r2SCAN+rVV10 gives the etch step HF(g) → F (on 1 Ru) + H (on 1 O) (HF splitting its H-F bond, starting over Ru and O) on RuO$_{2}$(110) at zero adsorbate coverage (simulation cell with a 1.18 nm² cross-section parallel to the surface) (remark: r2SCAN+rVV10's magnetism here may be an artefact) a zero-point correction to the reaction energy (from the separated reactants to the product) of 0.13 eV.

HSE06 gives the Al-C pair ($\mathrm{Al_{Si}}$–$\mathrm{C_{i}}$) in diamond cubic elemental silicon (charge 0, spin 1/2, about C2v symmetry, nucleus: Si with 4 Si at 2.34 to 2.36 Å, 5.26 Å from the atom with the most spin, mean of 4 alike) (remark: the isotropic part lacks core polarization) a principal ²⁹Si hyperfine value (smallest in size) of -9.91 MHz, a principal ²⁹Si hyperfine value (middle in size) of -10.2 MHz and a principal ²⁹Si hyperfine value (largest in size) of -14.4 MHz.